cubic CaSiO3 perovskite (Pm-3m) (-4.5% uniaxial strain along [001]) was studied in PET-OMat-S (machine-learned potential), where its strain-induced change in total energy equals 16.97 meV/atom and its σ (uniaxial, tension positive) equals -13.34 GPa.
Cd5Zn2Te7 (R3m) was studied in EV93, where its calculated band gap equals 1.2 eV.
Co2VSi2 (I4/mmm, tetragonal) (lattice fixed to that of Co2ZrSi2) was studied in GGA-PBEsol, where its c13 equals 102.9 GPa, its c33 equals 278.8 GPa, its c44 equals 39.58 GPa, its maximum spin magnetic moment on a single atom equals 0.847 Bohr magnetons, its νH equals 0.284 and its aggregate compressional wave velocity VP equals 5.635 km s⁻¹.
PbZrN2 (R-3m, rhombohedral) was studied in HSE, where its calculated band gap equals 0.6 eV.